Task: estimate the HSE06 result for Zn2MnN3 (100) in Cmc21 (t_film = 9.4 Å) (remark: not the ground state; doubtful: this k-mesh is coarse for a metal).
Answer: VBM depth below vacuum 5.34 eV

Task: estimate the TM result for Tl2CaI4 (100) in C2/m (t_film = 19.6 Å) (remark: doubtful: the cells may differ in a second way, such as a distortion that only some of them made, so their differences needn't come from the stated change).
Answer: VBM depth below vacuum 5.87 eV

Task: estimate the N12-SX result for CuYSe2 (11-20) in P3m1 (t_film = 4.0 Å).
Answer: VBM depth below vacuum 5.57 eV

Q: What does r²SCAN give for the (010) surface of Bi4S3Se3 in Pmc21 (11.5 Å film)?
A: The VBM depth below vacuum is 5.86 eV.

Task: estimate the HISS result for AlLuMgO4 (11-20) in R3m (t_film = 6.7 Å).
Answer: VBM depth below vacuum 7.18 eV

Q: What does r²SCAN give for AuNiBaP (100) in P4/nmm (t_film = 3.9 Å)?
A: The VBM depth below vacuum is 4.56 eV.

Task: estimate the HSE12s+SOC result for an atomically thin sheet of ReSeTe.
Answer: VBM depth below vacuum 5.25 eV

Q: What does r²SCAN+SOC give for ZrLaTe3 (110) in C2/m (t_film = 7.8 Å)?
A: The VBM depth below vacuum is 4.57 eV.

Q: What does rVV10 give for an atomically thin sheet of BiSbSe3 in Pmn21 (thickness of 3 layers) (remark: doubtful)?
A: The VBM depth below vacuum is 5.16 eV.

Q: What does EV93 give for MgSbSe2I (010) in C2/m (t_film = 6.1 Å)?
A: The VBM depth below vacuum is 4.75 eV.

Task: estimate the HSE06 result for B2NP (100) in Pmn21 (t_film = 12.9 Å).
Answer: VBM depth below vacuum 5.42 eV

Q: What does LDA give for SnLi2O3 (100) in Cmc21 (t_film = 5.0 Å)?
A: The VBM depth below vacuum is 6.52 eV.